formula  method  remark  effective workfunction Φ_eff [eV]
crystalline AlNb/amorphous Al2O3, interfacial oxygen 7 nm⁻²  r²SCAN  a learned potential made the glass; this method failed its lab check  3.974